Computed values

We ran r2SCAN meta-GGA on face-centered cubic platinum (+2.4% shear strain between [110] and [001]) and found that its electron-phonon coupling constant λ is 0.686 and its electrons' mean free path at 300 K is 5.167 nm. Experiment gives unstrained Pt (Fm-3m) an electron–phonon coupling constant of 0.6 (empirical, from tunnelling, Tc and specific heat).
When cubic Sc3In is calculated with DFT (PBEsol), the electron-phonon coupling constant λ is 0.857 and the electrons' mean free path at 300 K is 2.025 nm.
We ran DFT (PBEsol) on body-centered cubic vanadium (+1% uniaxial strain along [001]) (remark: doubtful) and found that its electron-phonon coupling constant λ is 1.560. As measured, unstrained V (Im-3m) has an electron–phonon coupling constant of 0.6 (empirical, from tunnelling or Tc measurements).
We ran r2SCAN meta-GGA on rock-salt hafnium carbide (space group Fm-3m, No. 225) and found that its electron-phonon coupling constant λ is 0.189 and its electrons' mean free path at 300 K is 24.83 nm.